BaPd4Si4 in I4/m, #87
functional: r2SCAN
formation energy: -0.66 eV atom⁻¹

Cu4P10Pb in R3m, #160
functional: r2SCAN
formation energy: -0.18 eV atom⁻¹